{"formula": "Sb2RuFeO6", "sg": "Pmm2", "xc": "r²SCAN", "average DOS within approximately ±0.2 eV of the Fermi level [states/eV per atom]": 0.676, "spin polarization near the Fermi level [%]": -27.07, "largest local magnetic moment (spin contribution) [Bohr magnetons]": 3.709}
{"formula": "Ca2MnNiO6", "sg": "P4/mmm", "xc": "GGA-PBEsol", "average DOS within approximately ±0.2 eV of the Fermi level [states/eV per atom]": 0.678, "spin polarization near the Fermi level [%]": 56.82, "largest local magnetic moment (spin contribution) [Bohr magnetons]": 2.195}
{"formula": "Hf2CrN3", "sg": "P-3m1", "xc": "r2SCAN+rVV10", "remark": "not the ground state", "average DOS within approximately ±0.2 eV of the Fermi level [states/eV per atom]": 0.288, "spin polarization near the Fermi level [%]": -9.25, "largest local magnetic moment (spin contribution) [Bohr magnetons]": 2.328}
{"formula": "NbWCo4", "sg": "F-43m", "case": "ε = +3% along [001], all other strain components zero", "xc": "GGA-PBEsol", "average DOS within approximately ±0.2 eV of the Fermi level [states/eV per atom]": 1.701, "spin polarization near the Fermi level [%]": -11.28, "elastic strain energy [meV atom⁻¹]": 12.64, "uniaxial stress σ (positive in tension) [GPa]": 11.63}
{"formula": "NiCdZn2", "sg": "P4/mmm", "xc": "LDA", "average DOS within approximately ±0.2 eV of the Fermi level [states/eV per atom]": 0.381}
{"formula": "HfVSiGe", "sg": "Pmm2", "xc": "rSCAN", "average DOS within approximately ±0.2 eV of the Fermi level [states/eV per atom]": 0.538}
{"formula": "fcc Ba", "xc": "r²SCAN", "average DOS within approximately ±0.2 eV of the Fermi level [states/eV per atom]": 1.475, "C11 [GPa]": 5.98, "C12 [GPa]": 8.63, "C44 [GPa]": 8.13}
{"formula": "NaInB2C2", "sg": "P-3m1", "case": "1.5 GPa", "xc": "LAK", "average DOS within approximately ±0.2 eV of the Fermi level [states/eV per atom]": 0.173}
{"formula": "TaCoNiSi2", "sg": "I-4m2", "case": "same cell size and shape as HfCoNiSi2", "xc": "GGA-PBE", "average DOS within approximately ±0.2 eV of the Fermi level [states/eV per atom]": 0.610, "spin polarization near the Fermi level [%]": -8.28, "largest local magnetic moment (spin contribution) [Bohr magnetons]": 0.475}
{"formula": "TiTaSe4", "sg": "P-3m1", "xc": "r2SCAN+rVV10", "average DOS within approximately ±0.2 eV of the Fermi level [states/eV per atom]": 0.413}
{"formula": "ScCu2", "sg": "I4/mmm", "case": "(001) in-plane biaxial strain of -1.6%", "xc": "PBE+rVV10L", "average DOS within approximately ±0.2 eV of the Fermi level [states/eV per atom]": 0.407, "average electron speed at the Fermi level [10⁵ m/s]": 4.851, "elastic strain energy [meV atom⁻¹]": 3.803, "mean in-plane stress σ_∥ (positive = tensile) [GPa]": -2.498}
{"formula": "VNbO4", "sg": "Cmmm", "xc": "LDA", "average DOS within approximately ±0.2 eV of the Fermi level [states/eV per atom]": 0.606, "spin polarization near the Fermi level [%]": 78.56, "largest local magnetic moment (spin contribution) [Bohr magnetons]": 1.166}
{"formula": "Ti3CoPd2Ge3", "sg": "Amm2", "case": "ε = +2% along [001], all other strain components zero", "xc": "GGA-PBE", "average DOS within approximately ±0.2 eV of the Fermi level [states/eV per atom]": 0.790, "elastic strain energy [meV atom⁻¹]": 4.149, "uniaxial stress σ (positive in tension) [GPa]": 4.291}
{"formula": "Pd", "sg": "Fm-3m", "xc": "MS2", "average DOS within approximately ±0.2 eV of the Fermi level [states/eV per atom]": 1.933, "average electron speed at the Fermi level [10⁵ m/s]": 3.085, "VRH shear modulus G [GPa]": 42.28, "E_VRH [GPa]": 118.6, "C11 [GPa]": 231.4, "C12 [GPa]": 186.8, "observed": "shear modulus = 44 GPa (fcc), Young's modulus = 124 GPa (298 K), C11 = 226.1 GPa (single crystal, 300 K), C12 = 175.2 GPa (280 K)"}
{"formula": "Re2S3Te", "sg": "P3m1", "xc": "PBE+D3(BJ)", "average DOS within approximately ±0.2 eV of the Fermi level [states/eV per atom]": 0.728, "spin polarization near the Fermi level [%]": 16.15, "largest local magnetic moment (spin contribution) [Bohr magnetons]": 0.344}
{"formula": "Ag3CuNi2Sn2", "sg": "P-4m2", "case": "+1.6% biaxial (001) strain at constant perpendicular cell length", "xc": "GGA-PBEsol", "average DOS within approximately ±0.2 eV of the Fermi level [states/eV per atom]": 0.456, "elastic strain energy [meV atom⁻¹]": 6.328, "mean in-plane stress σ_∥ (positive = tensile) [GPa]": 3.905}
{"formula": "Ba2TiTaO6", "sg": "P4/mmm", "case": "(001) in-plane biaxial strain of -0.5%", "xc": "GGA-PBEsol", "average DOS within approximately ±0.2 eV of the Fermi level [states/eV per atom]": 0.212, "elastic strain energy [meV atom⁻¹]": 0.974, "mean in-plane stress σ_∥ (positive = tensile) [GPa]": -2.029}
{"formula": "CoAg2Cu", "sg": "Pmm2", "case": "9 GPa", "xc": "GGA-PBE", "average DOS within approximately ±0.2 eV of the Fermi level [states/eV per atom]": 0.880, "spin polarization near the Fermi level [%]": -65.09, "largest local magnetic moment (spin contribution) [Bohr magnetons]": 1.556}
{"formula": "WS2", "sg": "P42/mnm", "xc": "GGA-PBE", "average DOS within approximately ±0.2 eV of the Fermi level [states/eV per atom]": 0.530}
{"formula": "FeCdIn8", "sg": "C222", "case": "under +5.4% shear between [010] and [100]", "xc": "GGA-PBE", "average DOS within approximately ±0.2 eV of the Fermi level [states/eV per atom]": 0.566, "spin polarization near the Fermi level [%]": -29.28, "largest local magnetic moment (spin contribution) [Bohr magnetons]": 1.725}
{"formula": "ScNbSb2Cl2", "sg": "P-6m2", "case": "same cell size and shape as ScNbAs2Cl2", "xc": "GGA-PBE", "average DOS within approximately ±0.2 eV of the Fermi level [states/eV per atom]": 0.649}
{"formula": "Li2MnCoP2", "sg": "P-4m2", "case": "(001) in-plane biaxial strain of -0.5%", "xc": "GGA-PBEsol", "average DOS within approximately ±0.2 eV of the Fermi level [states/eV per atom]": 0.549, "elastic strain energy [meV atom⁻¹]": 0.465, "mean in-plane stress σ_∥ (positive = tensile) [GPa]": -1.030}
{"formula": "AgGaTi2O6", "sg": "P4/mmm", "xc": "GGA-PBEsol", "average DOS within approximately ±0.2 eV of the Fermi level [states/eV per atom]": 0.255}
{"formula": "ordered Zr0.5Ti0.5N", "sg": "P4/mmm", "xc": "WC", "average DOS within approximately ±0.2 eV of the Fermi level [states/eV per atom]": 0.431, "average electron speed at the Fermi level [10⁵ m/s]": 7.068}
{"formula": "3C-BaRuO3", "xc": "GGA-PBEsol", "average DOS within approximately ±0.2 eV of the Fermi level [states/eV per atom]": 0.595, "spin polarization near the Fermi level [%]": 5.58}
{"formula": "NiFe", "sg": "C2/m", "case": "(100) in-plane biaxial strain of -1.5%", "xc": "LDA", "average DOS within approximately ±0.2 eV of the Fermi level [states/eV per atom]": 0.903, "average electron speed at the Fermi level [10⁵ m/s]": 2.904, "spin polarization near the Fermi level [%]": -60.44, "largest local magnetic moment (spin contribution) [Bohr magnetons]": 2.593, "observed": "unstrained Fe0.5Ni0.5 (alloy, Fm-3m): ordered moment = 2.54 μB (single crystal, for Fe, 300 K, disordered, neutron scattering)"}
{"formula": "MgZn", "sg": "Pm-3m", "xc": "LAK", "average DOS within approximately ±0.2 eV of the Fermi level [states/eV per atom]": 0.286, "average electron speed at the Fermi level [10⁵ m/s]": 13.14}
{"formula": "TiCu", "sg": "P-6m2", "case": "at 10 GPa", "xc": "RPBE", "average DOS within approximately ±0.2 eV of the Fermi level [states/eV per atom]": 1.091, "average electron speed at the Fermi level [10⁵ m/s]": 2.886}
{"formula": "WVN2", "sg": "P63/mmc", "case": "+2.4% uniaxial strain along [11-20]", "xc": "LAK", "average DOS within approximately ±0.2 eV of the Fermi level [states/eV per atom]": 0.264}
{"formula": "Ta3S5Te", "case": "sheet, +1% biaxial strain in its plane", "xc": "GGA-PBE", "remark": "doubtful", "average DOS within approximately ±0.2 eV of the Fermi level [states/eV per atom]": 0.329}
{"formula": "Fe5Ni", "sg": "P-6m2", "case": "same cell size and shape as Ru5Ni", "xc": "GGA-PBEsol", "remark": "doubtful", "average DOS within approximately ±0.2 eV of the Fermi level [states/eV per atom]": 1.752, "spin polarization near the Fermi level [%]": -33.20}
{"formula": "eta-AuSn4", "sg": "Ccce", "xc": "GGA-PBE", "average DOS within approximately ±0.2 eV of the Fermi level [states/eV per atom]": 0.418}